Simulation summary

Calculations on gas-phase ligand exchange between BBr(CH2CH3)2 and Zn(C2H5)2 to form B(CH2CH3)3 and Zn(C2H5)Br with ωB97X-D3(BJ) yield a length of the reacting B–Br bond in the first reactant of 1.94 Å, a MBO(B–Br) for the reacting bond in the first reactant of 1.27, a Hirshfeld charge q_B in reactant 1 of 0.17 e, a length of the zinc–carbon bond that reacts in the second reactant of 1.96 Å, a Zn–C Mayer bond order in the second reactant (reacting bond) of 0.97 and a net atomic charge of Zn in the second reactant from Hirshfeld analysis of 0.48 e.